First-principles data

substitutional Pt on the Ru site in amorphous Ru50Ti50, averaged over sites
functional: r²SCAN
remark: this method missed its lab check; a learned potential made the glass; sites were chosen for an easy hop of the host's atom
activation energy of the vacancy hop relative to Ru's own (barrier difference less binding): -0.32 eV

substitutional Pd on the Ru site in amorphous Ru50Zr50, averaged over sites
functional: r²SCAN
remark: this method missed its lab check; a learned potential made the glass; sites were chosen for an easy hop of the host's atom
activation energy of the vacancy hop relative to Ru's own (barrier difference less binding): -0.17 eV